compound; space group; case; functional; result
CGe4Si7; Cm; neutral Si vacancy (site 1 of 7), 36-atom cell; r²SCAN; "mean outward shift of the defect site's first shell of neighbours -0.390 Å; largest shift of a host atom 0.946 Å"
Hf4N3 (hafnium nitride); R3m; (11-20) face, 6.4 Å thick layer; MACE-MPA-0 (machine-learned potential); surface energy 2.05 J/m²